Calculated properties

1. ZnBeGe$_2$N$_4$ (space group I$\bar{4}$, #82), Al replacing Zn, assuming phase equilibrium with the bulk decomposition products: r2SCAN with HSE06 band edges formation energy with Fermi level at valence band top (charge +1) -1.92 eV, formation energy with Fermi level at valence band top (charge 0) 1.87 eV